First-principles data

amorphous InGaZnO_x (In/Ga/Zn molar ratio 1/3/6), Zn atom (with a share of the trapped electrons; neighbours O at 1.96, 2.02 and 2.03 Å; nearest metal Zn at 2.51 Å; 2.81 Å from the defect) at interstitial H (charge -1; as a hydroxyl; nearest metals Zn at 2.3 Å, Zn at 2.3 Å, Zn at 2.6 Å, Zn at 2.7 Å and In at 2.8 Å)
functional: LAK on r²SCAN geometries
remark: such values missed their lab check; a learned potential made the glass; metals trap two of the electrons, and in HSE06 such forms are almost never as stable as charge +1
C_Q(⁶⁷Zn): -8.0 MHz
EFG tensor asymmetry: 0.78

F-43m phase of BAs with Si-for-As substitution at 6.25% of the As positions (doping level 2.3×10²¹ cm⁻³), ordered neutral dopants, r2SCAN lattice parameters of the pristine host, site symmetry -43m
functional: r²SCAN
remark: not checked against measurements
mean nearest-neighbour distance of silicon: 2.039 Å
off-centre displacement of silicon: 0.00 Å
average nearest-neighbor distance of the replaced atom in the undoped crystal: 2.072 Å

the second transition state in the aqueous cleavage of the Ti-N bond of Ti(NH2)3-NHTi(NH2)3 (a cluster model of a nitrogen-rich nitride of Ti) by HF with H3O⁺, 3 further explicit waters, etchant at 1 mol/L, its parts already together, a path on which the metal first binds the new group; at this point: Ti-N breaks
functional: ωB97M-V/SMD//B3LYP-D4
IAO-derived charge of the titanium center: 1.43 e
net atomic charge of the leaving N from IAO population analysis: -0.95 e

bare W(110), surface W atom (bonded to H and 10 W; level with the adsorbate-free surface's top heavy atom; one of 3 alike) beside reacted SiH2 (split into Si (on W) and 2 × H (on W)), coverage 0.88 per nm²
functional: r²SCAN on r²SCAN+rVV10 geometries
remark: other products may be lower
ground-state partial charge on W from Bader analysis: 0.12 e
final-state Bader charge of W, including the core-hole charge: -0.46 e
CLS_max − CLS_min for W 4f7/2 over like atoms (initial state): 0.10 eV